formula	case	theory	remark	result
clean nickel (111) surface	ordered monolayer of the sulfonic acid C4H10O3S (R-SO3H → RSO3* + ½ H2, R = butyl), 3.21 molecules per nm², 1 per cell	rev-vdW-DF2	this kind of calculation missed its lab check; such changes were mostly too negative	coating-induced work function change -0.08 eV
clean platinum (111) surface	ordered monolayer of the carboxylic acid C12H24O3 (R-COOH → RCOO* + ½ H2, R = 11-hydroxyundecyl), 5 molecules per nm², 1 per cell	BEEF-vdW on rev-vdW-DF2 geometries	this kind of calculation missed its lab check; such changes were mostly too negative	coating-induced work function change -2.69 eV
bare rutile TiO2(110)	ordered monolayer of the carboxylic acid C11H5F17O2 (R-COOH → RCOO* + H*, R = 1H,1H,2H,2H-perfluorodecyl, H* on a surface anion), 2.61 molecules per nm², 1 per cell	rev-vdW-DF2	this kind of calculation missed its lab check; sensitive to the slab's thickness; such changes were mostly too negative	work function shift relative to the uncoated surface, from the vacuum potential step in the absence of band bending -0.21 eV
uncoated wurtzite-phase ZnO (10-10)	ordered monolayer of the carboxylic acid C9H18O2 (R-COOH → RCOO* + H*, R = octyl, H* on a surface anion), 2.98 molecules per nm², 1 per cell	r2SCAN+rVV10 on rev-vdW-DF2 geometries	this kind of calculation missed its lab check; such changes were mostly too negative	work function shift relative to the uncoated surface, from the vacuum potential step in the absence of band bending -0.73 eV